Calculated properties

formula  system  method  remark  result
F-adsorbed Al(111) (θ = 14.5 F/nm², initially adsorbate-free surface)  0.83 nm² supercell  r2SCAN+rVV10  a rebuilt layer, which a real surface needn't reach; from a provisional projection  bond-averaged F–Al ICOHP for added F with 2-fold Al coordination and at least one bonded Al more than 0.6 Å above it -4.82 eV; ICOBI_avg(F–Al) for introduced F bound to 2 Al (the highest of them more than 0.6 Å above that F) 0.36
initially bare NiAl(110), after adsorbing 8.7 F per nm²  0.92 nm² cell  r2SCAN+rVV10  a rebuilt layer, which a real surface needn't reach; from a provisional projection  ⟨ICOHP⟩ of F–Al bonds, added F bound to 2 Al -4.58 eV; avg. F-Al bond order from ICOBI, added F on 2 Al 0.36
AlN(10-10), with one F on each top Al and one H on each top N, after adsorbing 8.6 HF per nm²  0.93 nm² supercell  r2SCAN+rVV10  a rebuilt layer, which a real surface needn't reach; from a provisional projection  ⟨ICOHP⟩ of F–Al bonds, added F bound to 1 Al -7.07 eV; avg. F-Al bond order from ICOBI, added F on 1 Al 0.57
hydroxylated α-phase Al2O3(0001) with 15.3 bridging OH per nm², after adsorbing 0.7 HF per nm²  1.37 nm² supercell  r2SCAN+rVV10  a rebuilt layer, which a real surface needn't reach; from a provisional projection  ⟨ICOHP⟩ of F–Al bonds, added F bound to 2 Al -4.88 eV; avg. F-Al bond order from ICOBI, added F on 2 Al 0.34